Computed values

1. ZrMoS4 (Cm, monoclinic), isolated sheet, 1 layer: PBE+D3(BJ) cleavage energy Ecl 0.5 J/m2
2. InP (P4/nmm, tetragonal), isolated sheet, 1 layer: Vashishta (force field) (remark: doubtful: it includes the strain energy of another functional's geometry) cleavage energy Ecl 1.6 J/m2
3. SnGeS2Se2 (C2/m, monoclinic), isolated sheet, 1 layer: DFT-LDA cleavage energy Ecl 0.2 J/m2
4. Ge2SiP3 (Cm), sheet, 2 layers: SevenNet-l3i5+D3(BJ) (machine-learned potential) cleavage energy Ecl 0.5 J/m2
5. InSbSeTe2 (R3m), sheet, 2 layers: PET-OMAD-S+D3(BJ) (machine-learned potential) cleavage energy Ecl 0.8 J/m2
6. ZrTiTe4 (P2/m, monoclinic), isolated sheet, 2 layers: PBE+D3(BJ) cleavage energy Ecl 0.6 J/m2
7. InGaSSe (R3m, rhombohedral), isolated sheet, 2 layers: PBE+D3(BJ) cleavage energy Ecl 0.3 J/m2
8. BiSbTe3 (C2/m), sheet, 1 layer: PBE+D3 cleavage energy Ecl 0.4 J/m2
9. GaSe (P-6m2), sheet, 1 layer: MACE-MPA-0+D3(BJ) (machine-learned potential) cleavage energy Ecl 0.3 J/m2
10. 1T-HfS2 (P-3m1), sheet, 3 layers: SevenNet-0+D3(BJ) (machine-learned potential) cleavage energy Ecl 0.4 J/m2
11. InGaS2 (P63mc, hexagonal), isolated sheet, 3 layers: PBE+D3(BJ) cleavage energy Ecl 0.3 J/m2
12. 2H-WSSe (P63mc, hexagonal), isolated sheet, 4 layers: PET-OMat-S+D3(BJ) (machine-learned potential) cleavage energy Ecl 0.6 J/m2
13. VSSe (P63mc), sheet, 3 layers: DFT-LDA cleavage energy Ecl 0.4 J/m2
14. Hf2ZrS6 (C2/m, monoclinic), isolated sheet, 1 layer: PBE+D3(BJ) cleavage energy Ecl 0.4 J/m2
15. Zn2PBr (R3m, rhombohedral), isolated sheet, 1 layer: PBE+D3(BJ) cleavage energy Ecl 0.3 J/m2
16. Sb2SeTe2 (R-3m, rhombohedral), isolated sheet, 2 layers: PBE+D3(BJ) cleavage energy Ecl 0.4 J/m2